When Pb₂GeSi₉C₁₂ (P3m1, No. 156) is calculated with DFT (PBEsol), the volume is 12 Å³/atom.